Computed values

hexagonal Ir3 Y1 Zn2 in P6/mmm, no. 191, 193Ir nuclear gamma resonance (NGR) spectrum; r2SCAN; Ir IS vs. Ir metal: 0.29 mm/s
LiY4ZnAl2 in R-3m; r2SCAN; principal EFG component V_zz at the Li site: -0.02 ×10²¹ V/m²; principal EFG component V_zz at the Zn site: 0.25 ×10²¹ V/m²; asymmetry parameter η of the Zn EFG tensor: 0.00; abs(C_Q) for Zn: 0.730 MHz; highest zero-field quadrupole resonance frequency of the Zn nuclei: 0.219 MHz; principal EFG component V_zz at the Al site: 0.25 ×10²¹ V/m²
Ta2CuZn3 in P63/mmc; r2SCAN; cell volume per atom: 14.3 Å³ per atom
tetragonal Co1 Cu1 Pd1 in P4/nmm, no. 129; r2SCAN; net magnetization: 0.72 μB per atom
hexagonal Ge1 Ni2 Zr1 in P6_3/mmc, no. 194; r2SCAN; magnetic moment at the Ni site: 0.12 μ_B
CrMoO4F in P4/nmm; r2SCAN+U; CBM effective mass: 2.20 m₀
tetragonal Ni2 P2 Yb1 in I4/mmm, no. 139; HSE06; calculated bandgap energy: 0.00 eV
tetragonal Ba1 La2 S4 in I-42d, no. 122; r2SCAN+rVV10 shifted to the HSE06 gap; long-wavelength limit of the optical refractive index n_∞: 2.52; ε_∞: 6.37; refractive index at a wavelength of 589 nm: 2.68; static electronic birefringence: 0.005; double refraction for 589 nm light: 0.012; Abbe value: 12
tetragonal Ir1 Sc2 Zn1 in P4/mmm, no. 123; r2SCAN; abs(C_Q) for Zn: 6.43 MHz; highest zero-field quadrupole resonance frequency of the Zn nuclei: 1.93 MHz
SrPd4Ag in F-43m; r2SCAN; interband ε_2 at 0.5 eV: 93; interband ε_2 at 0.75 eV: 50; interband ε_2 at 1 eV: 37; interband ε_2 at 1.25 eV: 17; interband ε_2 at 1.5 eV: 19; interband ε_2 at 2 eV: 13
Cu2CoF6 in P-1; r2SCAN+U; largest spin magnetic moment in an atom-centered sphere: 2.60 μ_B; energy by which the best altermagnetic configuration is favored over the best non-altermagnetic one: -9.0 meV per magnetic atom
monoclinic Au11 Pd1 Sr1 in C2/m, no. 12; r2SCAN; ħω_p: 5.00 eV; rms band velocity at the Fermi level: 8.44 ×10⁵ m/s; interconnect figure of merit ρλ: 17.6 ×10⁻¹⁶ Ω m²; ω_p,min: 4.11 eV; ω_p,max: 5.41 eV; product of bulk resistivity and mean free path (ρ_0λ) along the optimal axis: 15.5 ×10⁻¹⁶ Ω m²